Computed values

G₀W₀@r2SCAN (with r2SCAN's spin-orbit coupling added) gives Zn5Ga10Se12S8 (space group I-42m, #121) a theoretical least direct gap by G0W0 with spin-orbit coupling of 2.65 eV and a theoretical excess of the least direct gap over the band gap by G0W0 with spin-orbit coupling of 0.00 eV.
G₀W₀@r2SCAN (with r2SCAN's spin-orbit coupling added) gives Na2GaAlTe4 (space group I-42m, #121) a theoretical least direct gap by G0W0 with spin-orbit coupling of 1.97 eV and a theoretical excess of the least direct gap over the band gap by G0W0 with spin-orbit coupling of 0.20 eV.
G₀W₀@r2SCAN (with r2SCAN's spin-orbit coupling added) gives CdZn2BeTe4 (space group Pmc21, #26) a theoretical least direct gap by G0W0 with spin-orbit coupling of 2.58 eV and a theoretical excess of the least direct gap over the band gap by G0W0 with spin-orbit coupling of 0.00 eV.
G₀W₀@r2SCAN (with r2SCAN's spin-orbit coupling added) gives PbBe2(PO4)2 (space group P21/c, #14) a theoretical least direct gap by G0W0 with spin-orbit coupling of 7.06 eV and a theoretical excess of the least direct gap over the band gap by G0W0 with spin-orbit coupling of 0.05 eV.